Simulation summary

The (110) surface of Ga2Si2O7 (space group C2/m) (9.7 Å film) was studied in HSE, where its theoretical lowest direct bandgap equals 5.143 eV.
the In2F3(010) surface (space group C2/m) (4.3 Å thick film) was studied in HSE, where its theoretical lowest direct bandgap equals 3.071 eV.
Al2B4N5P (space group R3) was studied in r2SCAN+D3(BJ), where its theoretical lowest direct bandgap equals 2.004 eV.
LiInSi2O6 pyroxene was studied in mBEEF, where its theoretical lowest direct bandgap equals 4.852 eV.
Within HSE06+D3, an isolated sheet of ZrGeSSe3 (space group Cmc2_1) (2 monolayers) is found to have a theoretical lowest direct bandgap of 1.635 eV.
Within HSE, the (100) surface of Pb2SnSSe2 (space group Imm2) (8.5 Å film) is found to have a theoretical lowest direct bandgap of 1.604 eV.
Within LDA, a (10-10)-cut slab of gallium(III) fluoride (approx. thickness 7 Å, Cl instead of the outermost F) is found to have a theoretical lowest direct bandgap of 3.825 eV.
Within HISS+SOC, NaAlI4 (space group I-4) is found to have a theoretical lowest direct bandgap of 5.101 eV.
Within HSE, the ordered CdS0.75Te0.25(11-20) surface (space group R3m) (6.3 Å thick film) is found to have a theoretical lowest direct bandgap of 2.411 eV.
the LiSnBr3(010) surface (space group P2_1/m) (4.3 Å thick film) was studied in HSE, where its theoretical lowest direct bandgap equals 4.285 eV.
The (100) surface of Y3Sc2InN6 (space group C2/m) (10.0 Å film) was studied in HSE12, where its theoretical lowest direct bandgap equals 1.972 eV.
the Ga3NP2(100) surface (space group I-4m2) (3.6 Å thick film) was studied in PBEsol+D3(BJ), where its theoretical lowest direct bandgap equals 0.964 eV.
Within N12, CaHgI2 (space group R-3m) is found to have a theoretical lowest direct bandgap of 3.505 eV.
the SrAs(100) surface (space group Immm) (9.1 Å thick film) was studied in HISS, where its theoretical lowest direct bandgap equals 1.106 eV.
Within GGA-PBEsol, the ZnIn4P4S(11-20) surface (space group R3m) (6.2 Å thick film) is found to have a theoretical lowest direct bandgap of 0.730 eV.
Within HISS, the YAgS2(11-20) surface (space group P3m1) (4.0 Å thick film) is found to have a theoretical lowest direct bandgap of 3.891 eV.